[DFT-r2SCAN] amorphous InGaZnO4, In atom (bonded to 6 O; 3.80 Å from the defect) at an O vacancy holding two H (charge 0; as two H on metals; the missing O was bonded to 2 Ga and 1 Zn; nearest metals Ga at 1.7 Å, Ga at 1.9 Å, Zn at 2.0 Å, Zn at 3.8 Å and In at 3.9 Å) (remark: such values missed their lab check, which had only other elements; a learned potential made the glass; the sign means little, as η is near 1): quadrupole coupling constant C_Q of ¹¹⁵In = -243 MHz, η (EFG) = 0.90